Computed values

HSE06+D3(BJ) predicts that Tl2Ga2S3Se (R3m, No. 160) has a theoretical smallest direct gap of 0.867 eV and a hole mass (harmonic mean over directions) of 0.224 m_e. PBEsol predicts that TiPt3Cu2 (Cmmm, No. 65) has an energy of formation of -0.58 eV per atom. rigid-ion Morse (force field) predicts that MgZnO2 (Pna2_1, No. 33) has a volume of 11.9 Å³ per atom. r2SCAN gives TiInF6 (R-3, No. 148) (remark: without LO-TO splitting) a top optical phonon of 598 cm⁻¹.